crystal	case	functional	remark	⁶⁷Zn quadrupole coupling constant (C_Q) [MHz]	asymmetry parameter of the nuclear quadrupole interaction
amorphous Ga-Zn oxide (Ga:Zn = 1:2)	Zn atom (bonded to 4 O; 3.63 Å from the defect) at an O vacancy (charge 0; the missing O was bonded to 1 Ga and 2 Zn; nearest metals Ga at 1.5 Å, Zn at 1.5 Å, Zn at 1.9 Å, Ga at 3.0 Å and Zn at 3.3 Å)	DFT-r2SCAN	such values missed their lab check; a learned potential made the glass	25.4	0.23
amorphous InZnO_x (In/Zn = 1/5)	Zn atom (bonded to 4 O; 3.15 Å from the defect) at an O vacancy (charge 0; the missing O was bonded to 1 In and 3 Zn; nearest metals Zn at 1.5 Å, Zn at 2.0 Å, Zn at 2.4 Å, In at 2.5 Å and Zn at 3.1 Å)	DFT-r2SCAN	such values missed their lab check; a learned potential made the glass	32.8	0.43